Calculated properties

Calculations on Y₃Ir₈In intermetallic [R3m, #160] with DFT (r2SCAN) yield an interband ε2 (0.5 eV) of 88, an interband ε2 (0.75 eV) of 65, an interband ε2 (1 eV) of 55, an interband ε2 (1.25 eV) of 45, an interband ε2 (1.5 eV) of 40 and an interband ε2 (2 eV) of 39.

Calculations on gold germanide (AuGe₂) [Pnnm, #58] with DFT (r2SCAN) yield an elastic constant (C11) of 123 GPa, an elastic constant (C12) of 60.5 GPa, an elastic constant (C13) of 105 GPa, an elastic constant (C22) of 215 GPa, an elastic constant (C23) of 51.0 GPa and an elastic constant (C33) of 95.2 GPa.

Calculations on BaCa4Mg2 [Cmmm] with DFT (r2SCAN) yield a states at the Fermi level per eV per atom of its element (Ba 5d) of 1.62 and a states at the Fermi level per eV per atom of its element (Ca 3d) of 0.79.

With hybrid DFT (HSE06), we obtain for TaFeRuGa intermetallic [F-43m, #216] a calculated least direct gap of 1.45 eV, a calculated band gap with spin-orbit coupling of 1.03 eV and a calculated least direct gap with spin-orbit coupling of 1.37 eV.

With DFT (r2SCAN), we obtain for calcium palladium boride (CaPd₁₂B₄) [Im-3, #204] a permittivity at 633 nm (ε1) of -4.6 and a permittivity at 633 nm (ε2) of 23.

Calculations on BaSrAuBi intermetallic [F-43m, #216] with r2SCAN+rVV10 yield an electrons per atom (filled shells, Ba 5p) of 6.0, a band centre from the valence band top (filled shells, Ba 5p) of -13.67 eV, an electrons per atom (filled shells, Au 5d) of 9.9, a band centre from the valence band top (filled shells, Au 5d) of -3.72 eV, an electrons per atom (filled shells, Bi 6s) of 1.8 and a band centre from the valence band top (filled shells, Bi 6s) of -9.98 eV.

Calculations on Th₂SbON [I-4m2, #119] with r2SCAN shifted to the HSE06 gap with spin–orbit coupling yield a refractive index at 589 nm (across c) of 3.19 and a refractive index at 589 nm (along c) of 3.69.

Calculations on IrIn₂ intermetallic [I4/mcm, #140] with DFT (r2SCAN) (remark: metallic, and in good metals electrons carry most of the heat) yield an electronic thermal conductivity by Wiedemann Franz at 300 K (PBEsol) of 42 W/(m K), a bulk over shear modulus of 2.14, a longitudinal sound speed of 3.58 km/s, a transverse sound speed of 1.92 km/s, a mean sound speed of 2.15 km/s, a Debye temperature of 235 K and a minimum lattice thermal conductivity of 0.56 W/(m K).

With DFT (r2SCAN), we obtain for RaSc₂Si₃O₁₀ [P2₁/m, #11] an energy of formation of -3.37 eV/atom.

With r2SCAN+U, we obtain for NaBaMoF6 [P312] an energy above hull of 8 meV/atom and a density of 3.94 g/cm³.

Calculations on rocksalt CaSe [Fm-3m, #225] with r2SCAN+rVV10 yield a gap slope with pressure of -44.8 meV/GPa, a calculated gap slope with log volume of 2.41 eV, a calculated least direct gap slope with log volume of 1.45 eV and a hydrostatic bulk modulus of 53.8 GPa. In experiments on CaSe (Fm-3m), the bulk modulus is 49 GPa (rock-salt).

With r2SCAN shifted to the HSE06 gap, we obtain for sodium palladium oxide (Na₂Pd₃O₇) [P-1, #2] a refractive index at long wavelengths of 2.41, an electronic permittivity of 5.83, a refractive index at 589 nm of 2.59, a birefringence at long wavelengths of 0.406, a birefringence at 589 nm of 0.493 and a Abbe number of 9.4.

With DFT (r2SCAN), we obtain for Mn₂ZnGa₂ intermetallic [C2/m, #12] a log moment slope with log volume of 0.72 and a hydrostatic bulk modulus of 63.7 GPa.

With r2SCAN+rVV10, we obtain for CsHoIn2Br6 [R3] a mean electron mass of 1.10 m_e.

Calculations on barium scandium titanium sulfide (Ba₂ScTiS₆) [R-3m, #166] with DFT (r2SCAN) yield an absorption of a small sphere in water (400 to 700 nm) of 14 μm²/μm³ and an absorption of a small sphere in water (700 to 1350 nm) of 4.9 μm²/μm³.

Calculations on FePt₆Zn intermetallic [P4/mmm, #123] with DFT (r2SCAN) yield a permittivity at 633 nm (ε1) of -12 and a permittivity at 633 nm (ε2) of 33.